Simulation summary

Within r2SCAN, a (110)-oriented surface of Cu3Au-type Pd₃Sn (outermost layer half a layer of PdSn, subsurface 2 Pd) is found to have a surface energy of 1.50 J/m2. A (110)-oriented surface of cubic Cu₃Sn (space group Pm-3m, no. 221) (outermost layer half a layer of Cu, subsurface CuSn) was studied in r2SCAN, where its surface energy equals 0.94 J/m2.